Formula  Space group  System  Method  Lattice thermal conductivity along c at 300 K by the Boltzmann equation in r2SCAN [W/(m K)]
ordered W0.5Mo0.5S2  #164  temperature: 300  r²SCAN+rVV10  1.01